According to r2SCAN+D3(BJ), a neutral native Ti interstitial in ordered Hf0.75Ti0.25S2 (space group P2/m, No. 10) (24-atom simulation cell) has a greatest distance moved by any host atom of 0.090 Å.